| crystal | space group | functional | electronic density of states near the Fermi level (within about 0.4 eV) [states/eV per atom] |
|---|---|---|---|
| TaMo3S5Te3 | Pm | HSE06+D3(BJ) | 0.260 |